Calculated properties

At the r2SCAN molecular dynamics level, the recoil ejection of Cu from the surface of bare Cu(110) (kick along the outward normal to the Cu atom, which has 7 Cu-Cu bonds to the surface and is outermost, 0.72 nm² cell at 0 K, one trajectory after a recoil of 4.723 eV) shows a kinetic energy of Cu along the surface normal at t = 154.33 fs of 0.51 eV.